Computed values

ScZr3C2 [#164]
functional: DFT (r2SCAN)
shear modulus: 71 GPa
Young's modulus: 177 GPa